transition-state theory on optB88-vdW//r2SCAN+rVV10 gives the reaction Ru(acac)2(CO)2 → Ru(acac)2(CO)* + CO (Ru(acac)2(CO)2 = bis(acetylacetonato)dicarbonylruthenium) on amorphous TiO2 with 4.1 OH per nm² (1.46 nm² cell, gas at 10 Pa) (remark: r2SCAN+rVV10 missed its lab check on sticking probabilities; a lower, reacted state exists; one patch of a glass that a learned potential made; with estimated vibrations) an Arrhenius activation energy of the reaction from the adsorbed state at 250 °C of 1.53 eV, a log k (base 10, k in s⁻¹) for the surface reaction from the adsorbed state at 250 °C of -1.4, a log10 kr (reverse reaction, kr in s⁻¹) at 250 °C of 5.7 and a decadic logarithm of the reaction probability per incident molecule at 250 °C of -8.8.
transition-state theory on optB88-vdW//r2SCAN+rVV10 predicts that the reaction [C8H17O3P]H* + RuO4 → [C8H17O3P]ORuO2(OH)* at a full inhibitor layer of octylphosphonic acid (bound by OctPO3H2 → PC8H18O3* + ½ H2; 5.4 per nm²) on clean copper (111) surface (1.48 nm² cell, gas at 10 Pa) (remark: not checked against measurements; with estimated vibrations) has an Arrhenius activation energy of the reaction from the adsorbed state at 250 °C of 0.98 eV, a log k (base 10, k in s⁻¹) for the surface reaction from the adsorbed state at 250 °C of 2.1, a log10 kr (reverse reaction, kr in s⁻¹) at 250 °C of -3.1 and a decadic logarithm of the reaction probability per incident molecule at 250 °C of -10.1.
transition-state theory on ωB97M-V//r2SCAN+rVV10 gives the reaction O-H* + HfCl4 → O-HfCl3* + HCl at a full inhibitor layer of benzotriazole (bound by benzotriazole + OH* → C6H4N3* + H2O; 4.2 per nm²), less one molecule per cell, on a-HfO2 slab with 6.7 surface OH per nm² (1.19 nm² cell, gas at 10 Pa) (remark: not checked against measurements; an unconfirmed saddle; one patch of a glass that a learned potential made; with estimated vibrations) an Arrhenius activation energy of the reaction from the adsorbed state at 250 °C of 0.96 eV, a log k (base 10, k in s⁻¹) for the surface reaction from the adsorbed state at 250 °C of 3.9 and a decadic logarithm of the reaction probability per incident molecule at 250 °C of -2.7.
transition-state theory on r2SCAN+rVV10 gives the reaction O-H* + HfCl4 → O-HfCl3* + HCl at a full inhibitor layer of 3-hexyne (bound by hexyne + H* → C6H11*; 3.1 per nm²), less one molecule per cell, on TiN(111) terminated by a full O overlayer where the next N plane would sit, with one H per three O (1.62 nm² cell, gas at 10 Pa) (remark: not checked against measurements; the top may be a constrained point on the way into the layer; with estimated vibrations) an Arrhenius activation energy of the reaction from the adsorbed state at 250 °C of 0.31 eV, a lg(A/s⁻¹) for the forward reaction of the adsorbed reactant, T = 250 °C of 10.9, a log k (base 10, k in s⁻¹) for the surface reaction from the adsorbed state at 250 °C of 7.9, a log10 kr (reverse reaction, kr in s⁻¹) at 250 °C of 3.8 and a decadic logarithm of the reaction probability per incident molecule at 250 °C of -4.2.
transition-state theory on r2SCAN+rVV10 gives the reaction Hf(NMe2)4 → C8H23HfN4* + H* (by C-H scission; Hf(NMe2)4 = tetrakis(dimethylamido)hafnium) at a full inhibitor layer of pentanenitrile (bound by BuCN → C5H8N* + ½ H2; 2.5 per nm²), less one molecule per cell, on clean ruthenium (0001) surface (1.57 nm² cell, gas at 10 Pa) (remark: not checked against measurements; a higher saddle may lie on the way; an unconfirmed saddle; with estimated vibrations) an Arrhenius activation energy of the reaction from the adsorbed state at 250 °C of 0.02 eV, a lg(A/s⁻¹) for the forward reaction of the adsorbed reactant, T = 250 °C of 13.1, a log k (base 10, k in s⁻¹) for the surface reaction from the adsorbed state at 250 °C of 12.9 and a decadic logarithm of the reaction probability per incident molecule at 250 °C of 0.0.
transition-state theory on HSE06-D3(BJ)//r2SCAN+rVV10 predicts that the reaction O-H* + MoO2Cl2 → O-MoO2Cl* + HCl at a full inhibitor layer of (dimethylamino)dimethyl(octyl)silane (bound by SiMe2(nOct)(NMe2) + H* → SiC10H23* + C2H7N; 2.8 per nm²) on amorphous SiO2 with 4.1 OH per nm² (1.45 nm² cell, gas at 10 Pa) (remark: not checked against measurements; an unconfirmed saddle; one patch of a glass that a learned potential made; the slab has a lower form; with estimated vibrations) has an Arrhenius activation energy of the reaction from the adsorbed state at 400 °C of 2.23 eV, a log k (base 10, k in s⁻¹) for the surface reaction from the adsorbed state at 400 °C of -4.3, a log10 kr (reverse reaction, kr in s⁻¹) at 400 °C of 9.4 and a decadic logarithm of the reaction probability per incident molecule at 400 °C of -15.9.
transition-state theory on rev-vdW-DF2//r2SCAN+rVV10 predicts that the reaction C5H7N2* + H2O → IMe + OH* at a full inhibitor layer of 1,3-dimethylimidazol-2-ylidene (bound by IMe → C5H7N2* + ½ H2; 3.4 per nm²) on bare W(110) (1.48 nm² cell, gas at 10 Pa) (remark: r2SCAN+rVV10 missed its lab check on layers' densities and losses; other bonds change too) has an Arrhenius activation energy of the reaction from the adsorbed state at 250 °C of 0.43 eV, a log k (base 10, k in s⁻¹) for the surface reaction from the adsorbed state at 250 °C of 7.0, a log10 kr (reverse reaction, kr in s⁻¹) at 250 °C of 6.0, an Arrhenius activation energy for desorption of the gaseous product at 250 °C of 1.43 eV, a log10 of the desorption rate constant of the gaseous product in s⁻¹ at 250 °C of 5.8 and a decadic logarithm of the reaction probability per incident molecule at 250 °C of -6.3.
transition-state theory on r2SCAN+rVV10 predicts that the reaction C4H9S* + H2O → BuSH + OH* at a full inhibitor layer of butanethiol (bound by BuSH + OH* → C4H9S* + H2O; 4.1 per nm²) on amorphous MoO3 slab with a surface OH density of 4.1 per nm², modeling the native oxide on molybdenum (1.46 nm² cell, gas at 10 Pa) (remark: this method missed its lab check on layers' densities and losses; an upper limit; from a constrained structure, not a true saddle; one patch of a glass that a learned potential made; with estimated vibrations) has an Arrhenius activation energy of the reaction from the adsorbed state at 250 °C of 1.53 eV, a lg(A/s⁻¹) for the forward reaction of the adsorbed reactant, T = 250 °C of 14.5, a log k (base 10, k in s⁻¹) for the surface reaction from the adsorbed state at 250 °C of -0.2 and a decadic logarithm of the reaction probability per incident molecule at 250 °C of -10.6.
transition-state theory on r2SCAN+rVV10 predicts that the reaction SiMe2(NMe2)2 → SiMe2(NMe2)* + NMe2* (SiMe2(NMe2)2 = bis(dimethylamino)dimethylsilane) on uncovered cubic TaN(100) in a distorted form (1.54 nm² cell, gas at 10 Pa) (remark: this method missed its lab check on sticking probabilities; a structure isn't fully relaxed; the ideal slab's distortion is peculiar to this cell) has an Arrhenius activation energy of the reaction from the adsorbed state at 250 °C of 0.07 eV, a lg(A/s⁻¹) for the forward reaction of the adsorbed reactant, T = 250 °C of 13.3, a log k (base 10, k in s⁻¹) for the surface reaction from the adsorbed state at 250 °C of 12.6, a log10 kr (reverse reaction, kr in s⁻¹) at 250 °C of 11.4 and a base-10 logarithm of the per-site forward rate in s⁻¹ at 250 °C, assuming no reverse reaction of 4.3.
transition-state theory on r2SCAN+rVV10 predicts that the reaction Ru(dmbd)(CO)2* + H2 → Ru(dmbd)(CO)2(H2) (which leaves the surface) on hydroxylated monoclinic ZrO2(-111), with 4.5 bridging OH per nm², carrying the product of Ru(dmbd)(CO)3 → Ru(dmbd)(CO)2* + CO (1.33 nm² cell, gas at 10 Pa) (remark: not checked against measurements) has an Arrhenius activation energy of the reaction from the adsorbed state at 250 °C of 0.79 eV, a lg(A/s⁻¹) for the forward reaction of the adsorbed reactant, T = 250 °C of 13.7, a log k (base 10, k in s⁻¹) for the surface reaction from the adsorbed state at 250 °C of 6.2, a log10 kr (reverse reaction, kr in s⁻¹) at 250 °C of 9.4, an Arrhenius activation energy for desorption of the gaseous product at 250 °C of 0.58 eV and a log10 of the pre-exponential factor for product desorption in s⁻¹ at 250 °C of 17.7.
transition-state theory on HSE06-D3(BJ)//r2SCAN+rVV10 predicts that the reaction [C6H12BO2]* + Ru(tmm)(CO)3 → [C6H12BO2]Ru(tmm)(CO)2* + CO (Ru(tmm)(CO)3 = tricarbonyl(trimethylenemethane)ruthenium) at a full inhibitor layer of pinacolborane (bound by HBpin + H* → BC6H12O2* + H2; 1.7 per nm²) on a-Si3N4 with 4.3 NH2/nm² and 4.3 NH/nm² (1.16 nm² cell, gas at 10 Pa) (remark: not checked against measurements; its edge-sharing tetrahedra may be unusually reactive; one patch of a glass that a learned potential made; the slab has a lower form; with estimated vibrations) has an Arrhenius activation energy of the reaction from the adsorbed state at 250 °C of 2.23 eV, a log k (base 10, k in s⁻¹) for the surface reaction from the adsorbed state at 250 °C of -8.1, a log10 kr (reverse reaction, kr in s⁻¹) at 250 °C of 8.6 and a decadic logarithm of the reaction probability per incident molecule at 250 °C of -21.2.
transition-state theory on ωB97M-V//r2SCAN+rVV10 gives the reaction Ru(EtCp)* + H2 → RuH(EtCp)* + H* (with that H on an atom that held the fragment) on amorphous Al2O3 (7.2 OH per nm²) after chemisorption of (ethylcyclopentadienyl)(pyrrolyl)ruthenium as O-Ru(EtCp)* at O-H* sites with release of pyrrole (1.11 nm² cell, gas at 10 Pa) (remark: not checked against measurements; one patch of a glass that a learned potential made; the precursor's own reaction is doubtful; the reference surface relaxed to a lower form; the slab has a lower form) an Arrhenius activation energy of the reaction from the adsorbed state at 250 °C of 1.17 eV, a log k (base 10, k in s⁻¹) for the surface reaction from the adsorbed state at 250 °C of 1.8, a log10 kr (reverse reaction, kr in s⁻¹) at 250 °C of 12.3 and a base-10 logarithm of the per-site forward rate in s⁻¹ at 250 °C, assuming no reverse reaction of -6.5.